Computed values

1. orthorhombic Ga2 Ge4 Li1 Mn6 (space group Amm2): r2SCAN maximum local magnetic moment 3.19 μB, saturation magnetic polarisation J<sub>s</sub> 0.00 T, abs(P(E<sub>F</sub>)) 0.0 %, ferromagnetic stabilization energy relative to the lowest competing magnetic order -33 meV per magnetic atom
2. tetragonal Cd4 Na1 Pt3 (space group P4/mmm): r2SCAN modulus of rigidity 36 GPa, elastic modulus 98 GPa
3. orthorhombic H6 Ti1 V2 (space group Immm): r2SCAN formation energy from the elements -0.36 eV atom⁻¹
4. TaCo3 (space group P63/mmc): r2SCAN mass per unit volume 12.54 g/cm3, total density of states (TDOS) at E<sub>F</sub> 0.77 per eV per atom [observed: TaCo3 (α, Cu3Au type, Pm-3m): density 12.25 g/cm³ (X-ray density, metastable phase, X-ray diffraction)]
5. VI2 (space group Pnnm): r²SCAN+U+rVV10 formation energy from the elements -0.69 eV atom⁻¹ [observed: VI2 (CdI2 type, P-3m1): formation enthalpy -63 kcal/mol (298 K)]
6. triclinic Br3 Cl2 Co1 Mo1 (space group P-1): r²SCAN+rVV10 volume per atom 25.4 Å³/atom
7. BeCN2 (space group Pna21): PBE volume per atom 6.2 Å³/atom
8. monoclinic Ba2 S3 Zn1 (space group C2/m): r2SCAN mass per unit volume 4.37 g/cm3, decomposition energy (negative if stable) 82 meV atom⁻¹, cohesive energy 4.28 eV atom⁻¹ [observed: Ba2 S3 Zn1 (orthorhombic, Pnma): density 4.52 g/cm³ (calculated from lattice parameters)]
9. cubic Al1 In6 Tb1 (space group Fm-3m): r2SCAN (remark: 4f moments left out) net magnetization 0.00 Bohr magnetons per atom
10. tetragonal Ba1 Cs1 Mg3 P3 (space group P4/nmm): LAK mass per unit volume 3.45 g/cm3, decomposition energy (negative if stable) 35 meV atom⁻¹
11. Mn6FeZnSi2 (space group I4/m): r2SCAN net magnetization 0.50 Bohr magnetons per atom
12. monoclinic Cu1 F7 V1 (space group P2<sub>1</sub>/m): r²SCAN+U maximum local magnetic moment 0.75 μB, saturation magnetic polarisation J<sub>s</sub> 0.00 T, ferromagnetic stabilization energy relative to the lowest competing magnetic order -31 meV per magnetic atom